Compound & Space group & Method & Remark & Energy of mixing ΔE$_{mix}$ (reference states: Sn$_{2}$O$_{3}$ and Ge$_{2}$O$_{3}$, both in space group R-3) [meV/atom] \\
\hline
rhombohedral SnGeO$_{3}$ & No. 148 & DFT-HSE06 & doubtful: it includes the strain energy of another functional's geometry & 96.08 \\
rhombohedral Sn$_{3}$GeO$_{6}$ & No. 146 & DFT-HSE06 & doubtful: it includes the strain energy of another functional's geometry & 46.53 \\